Y2TiMnGa2B (Cm)
functional: DFT (PBEsol)
ΔE_mix vs. C2/m Y2Mn2Ga2B and C2/m Y2Ti2Ga2B: -12.87 meV/atom
Poisson's ratio (Hill): 0.312
v_L (polycrystal): 5.130 km s⁻¹
shear sound speed (polycrystalline): 2.682 km s⁻¹
θ_D from the mean sound velocity: 342.1 K